DFT results

We ran vdW-DF2 on the (101) facet of TiAu₂ (I4/mmm) (6.3 Å film) and found that its N(E) within ~0.2 eV of E_F is 0.905 states/eV per atom, its spin polarization P close to the Fermi level is 24.05 % and its maximum spin magnetic moment on a single atom is 0.814 μB.
We ran MS-B86bl on the (11-20) surface of Sr2PtAl (R3m) (10.8 Å film) and found that its N(E) within ~0.2 eV of E_F is 0.812 states/eV per atom.
When the (100) facet of SrRhZn (P4/nmm) (4.5 Å film) is calculated with r2SCAN+rVV10+SOC (remark: doubtful), the N(E) within ~0.2 eV of E_F is 0.588 states/eV per atom.
We ran HSE06 on the (100) surface of Fe2Pd8Sb (C2/m) (6.7 Å film) and found that its N(E) within ~0.2 eV of E_F is 0.337 states/eV per atom and its maximum spin magnetic moment on a single atom is 3.628 μB.
We ran HSE06 on VRhSb (F-43m) and found that its N(E) within ~0.2 eV of E_F is 0.451 states/eV per atom, its spin polarization P close to the Fermi level is 29.39 % and its maximum spin magnetic moment on a single atom is 1.624 μB.
When the (001) facet of Mg₂LaY₂ (Cmcm) (11.0 Å film) is calculated with HSE12s, the N(E) within ~0.2 eV of E_F is 1.118 states/eV per atom.
When the (0001) facet of TiAu₃Zn₃ (R3̄) (12.0 Å film) is calculated with PBEsol, the N(E) within ~0.2 eV of E_F is 0.589 states/eV per atom, the spin polarization P close to the Fermi level is 2.91 % and the maximum spin magnetic moment on a single atom is 0.345 μB.
When the (112̄0) facet of BaIrGa₂ (R3̄m) (8.6 Å film) is calculated with r2SCAN, the N(E) within ~0.2 eV of E_F is 0.661 states/eV per atom.